ZnGaN2 (space group P-4m2); DFT-PBEsol (remark: doubtful: the cell and its end members may not have kept one structure); E_mix (ref. ZnN and GaN, both F-43m) 13.50 meV/atom